Calculated properties

In at the coincidence interface of Mo(110) with Si-terminated 3C-SiC(111), most stable site, one solute atom per 0.84 nm², matched at 6:5 surface cells, rotated by 19.5°, SiC strained by 2.3% and 0.2%
functional: DFT-r2SCAN
remark: an idealized interface, with no sites tried inside the SiC
shortest In-Mo distance from the solute: 2.75 Å
net Bader charge of the In solute: -0.12 e
local magnetic moment of the In solute from Hirshfeld analysis: 0.00 Bohr magnetons
V<sub>Voronoi</sub> of the In solute: 16.9 Å³